- MnSi2 in #181: DFT (PBEsol) elastic constant C13 140.0 GPa, elastic constant C33 349.6 GPa, elastic constant C44 78.28 GPa, largest spin moment on one atom 1.063 μB, Poisson's ratio (Hill average) 0.279, longitudinal speed of sound in a polycrystal 8.072 km/s